Q: What does PET-OMat-S+D3(BJ) (machine-learned potential) give for epsilon-InSe in P-6m2?
A: The lowest q = 0 optical phonon frequency ν_opt (minus sign if imaginary) is 19.34 cm-1.

Task: estimate the PBE result for δ1-MoN.
Answer: lowest q = 0 optical phonon frequency ν_opt (minus sign if imaginary) 476.8 cm-1

Q: What does GFN1-xTB (tight binding) give for trigonal TaSi3C2Ge2 in P3m1?
A: The lowest q = 0 optical phonon frequency ν_opt (minus sign if imaginary) is 43.48 cm-1.

Q: What does rigid-ion Morse (force field) give for SrCaZr2O6 in Cmmm?
A: The lowest q = 0 optical phonon frequency ν_opt (minus sign if imaginary) is -45.47 cm-1.

Q: What does SevenNet-0 (machine-learned potential) give for orthorhombic CoFeC2 in Pmc21 (remark: doubtful: it relaxed to a cell whose proportions differ from the given one's by over 8%)?
A: The lowest q = 0 optical phonon frequency ν_opt (minus sign if imaginary) is -110.7 cm-1.

Task: estimate the PET-OMat-S (machine-learned potential) result for rock-salt HfC in Fm-3m (under biaxial strain of -2% in the (001) plane).
Answer: lowest q = 0 optical phonon frequency ν_opt (minus sign if imaginary) 346.3 cm-1

Task: estimate the PBEsol result for CsCl-type RuSi ([001], [110] shear strain component = +3.6%).
Answer: lowest q = 0 optical phonon frequency ν_opt (minus sign if imaginary) 197.0 cm-1

Task: estimate the MACE-MPA-0 (machine-learned potential) result for TiRuO4 in P21/c.
Answer: lowest q = 0 optical phonon frequency ν_opt (minus sign if imaginary) -109.2 cm-1

Q: What does SevenNet-0 (machine-learned potential) give for brookite (TiO2) (under biaxial strain of +1.5% in the (100) plane)?
A: The lowest q = 0 optical phonon frequency ν_opt (minus sign if imaginary) is 93.42 cm-1.

Task: estimate the LDA result for rhombohedral PtRu in R-3m.
Answer: lowest q = 0 optical phonon frequency ν_opt (minus sign if imaginary) 123.1 cm-1

Q: What does PBEsol give for Hf2ZrTiO8 in Cmmm (+2.4% biaxial strain in the (010) plane, other dimensions held)?
A: The lowest q = 0 optical phonon frequency ν_opt (minus sign if imaginary) is -93.85 cm-1, the ε_∞ (isotropic average) is 5.579 and the long-wavelength refractive index n_∞ averaged over polarisation directions is 2.362.

Task: estimate the PET-MAD-S 1.6 (machine-learned potential) result for trigonal HfGe in P-3m1.
Answer: lowest q = 0 optical phonon frequency ν_opt (minus sign if imaginary) 75.02 cm-1

Task: estimate the PET-OMat-S (machine-learned potential) result for WMoO6 in P4cc.
Answer: lowest q = 0 optical phonon frequency ν_opt (minus sign if imaginary) -107.3 cm-1

Q: What does PBE+D3(BJ) give for trigonal W2SSe3 in P3m1 (-1.5% uniaxial deformation along [1-100])?
A: The lowest q = 0 optical phonon frequency ν_opt (minus sign if imaginary) is 27.64 cm-1, the ε_∞ (isotropic average) is 12.80 and the long-wavelength refractive index n_∞ averaged over polarisation directions is 3.577.

Task: estimate the MACE-MPA-0 (machine-learned potential) result for AuMnSb in P4/nmm.
Answer: lowest q = 0 optical phonon frequency ν_opt (minus sign if imaginary) 31.78 cm-1

Q: What does MACE-MPA-0 (machine-learned potential) give for orthorhombic MoW2Si6 in C222 (under biaxial strain of +1.6% in the (100) plane)?
A: The lowest q = 0 optical phonon frequency ν_opt (minus sign if imaginary) is 116.3 cm-1.